Simulation summary

* the reaction Ta(NH3)Cl3* → Ta(HCl)(NH2)Cl2* on N-terminated ε-TaN(10-11): RPBE//rev-vdW-DF2 (remark: this method puts whole depositions too far uphill) reaction energy (each species adsorbed separately) 1.27 eV